amorphous SiO2 surface model (OH coverage = 4.1 nm⁻²), band of the Si-O stretch of O bonded to Hf and Si (mixed with the bend of OH bonded to Si; motion of the slab's own bonds; the lower in wavenumber of 2 such; 2 modes per cell) at the reacting site after the step O-H* + O-Hf(NEtMe)3* → (O)2Hf(NEtMe)2* + HNEtMe (earlier: Hf(NEtMe)4 binds at O-H and loses NEtMe as HNEtMe), supercell cross-section 1.5 nm²
functional: r2SCAN+rVV10
remark: not checked against measurements; one small patch, and a learned potential made the glass; the product may have lower forms
infrared intensity (per cell, field normal to the surface): 3.4 km/mol